First-principles data

Q: What does r2SCAN on HSE06 geometries give for Ni on the Si site in Si2N2O (Cmc21) (charge -2, spin 1, about C1 symmetry, nucleus: Si with 1 O at 1.65 Å and 3 N at 1.65 to 1.76 Å, 2.99 Å from the atom with the most spin) (remark: the isotropic part lacks core polarization)?
A: The isotropic ²⁹Si hyperfine parameter A_iso is 2.93 MHz and the axial spin-dipolar term b of the ²⁹Si A-tensor (A∥ = a_iso + 2b) is -0.40 MHz.

Q: What does r2SCAN on HSE06 geometries give for a Te–Au defect pair (Te(Si)–Au(Si)) in c-Si (charge 0, spin 1/2, about Cs symmetry, nucleus: Si with 3 Si at 2.32 to 2.36 Å and 1 Au at 2.37 Å, 2.37 Å from the atom with the most spin, mean of 2 alike) (remark: the isotropic part lacks core polarization)?
A: The isotropic ²⁹Si hyperfine parameter A_iso is -95.8 MHz and the axial spin-dipolar term b of the ²⁹Si A-tensor (A∥ = a_iso + 2b) is -21.2 MHz.

Task: estimate the HSE06 result for a Ti–Cl defect pair (Ti(Si)–Cl(C)) in 4H-SiC (4H polytype, charge +2, spin 1/2, on the quasi-cubic site of C and the quasi-cubic site of Si, about Cs symmetry, nucleus: Si with 4 C at 1.85 to 1.94 Å, 2.67 Å from the atom with the most spin, mean of 2 alike) (remark: the isotropic part lacks core polarization).
Answer: isotropic ²⁹Si hyperfine parameter A_iso -19.5 MHz and axial spin-dipolar term b of the ²⁹Si A-tensor (A∥ = a_iso + 2b) -0.92 MHz

Task: estimate the r2SCAN on HSE06 geometries result for a Hf–Al defect pair (Hf(Si)–Al(Si)) in beta-Si3N4 (charge 0, spin 1/2, about Cs symmetry, nucleus: Si with 4 N at 1.73 to 1.75 Å, 3.26 Å from the atom with the most spin, mean of 2 alike) (remark: the isotropic part lacks core polarization).
Answer: isotropic ²⁹Si hyperfine parameter A_iso 5.08 MHz and axial spin-dipolar term b of the ²⁹Si A-tensor (A∥ = a_iso + 2b) -0.47 MHz

Task: estimate the DD-PBE0 on HSE06 geometries result for Sb on the Hf site in zircon-type HfSiO4 (charge -2, spin 1/2, about D2d symmetry, nucleus: Si with 4 O at 1.61 to 1.63 Å, 3.66 Å from the atom with the most spin, mean of 4 alike) (remark: this charge is never the stable one; the isotropic part lacks core polarization).
Answer: isotropic ²⁹Si hyperfine parameter A_iso 1.42 MHz and axial spin-dipolar term b of the ²⁹Si A-tensor (A∥ = a_iso + 2b) -0.20 MHz

Task: estimate the HSE06 result for a Zr–Si defect pair (Zr(Al)–Si(Al)) in sapphire (Al2O3) (charge +1, spin 1/2, about C1 symmetry, nucleus: Si with 6 O at 1.69 to 1.91 Å, part of the defect, 3.31 Å from the atom with the most spin) (remark: this charge is never the stable one; the isotropic part lacks core polarization).
Answer: isotropic ²⁹Si hyperfine parameter A_iso -71.2 MHz and axial spin-dipolar term b of the ²⁹Si A-tensor (A∥ = a_iso + 2b) -1.81 MHz

Q: What does PBEsol on HSE06 geometries give for a Si–N defect pair (Si(Zr)–N(O)) in monoclinic ZrO2 (P21/c) (charge +2, spin 1/2, on the O site with 3 Zr at a mean 2.09 Å, about C1 symmetry, nucleus: Si with 4 O at 1.71 to 1.79 Å and 1 N at 1.84 Å, part of the defect, 1.84 Å from the atom with the most spin) (remark: the isotropic part lacks core polarization)?
A: The isotropic ²⁹Si hyperfine parameter A_iso is 19.7 MHz and the axial spin-dipolar term b of the ²⁹Si A-tensor (A∥ = a_iso + 2b) is -0.86 MHz.

Task: estimate the PBEsol on HSE06 geometries result for Al on Si's site next to Zr on Si's site in alpha-quartz SiO2 (P3221) (charge 0, spin 1/2, about C1 symmetry, nucleus: Si with 4 O at 1.60 to 1.62 Å, 5.45 Å from the atom with the most spin) (remark: HSE06, which gave the structure, may spread the hole too far; the isotropic part lacks core polarization).
Answer: isotropic ²⁹Si hyperfine parameter A_iso 1.20 MHz and axial spin-dipolar term b of the ²⁹Si A-tensor (A∥ = a_iso + 2b) -0.31 MHz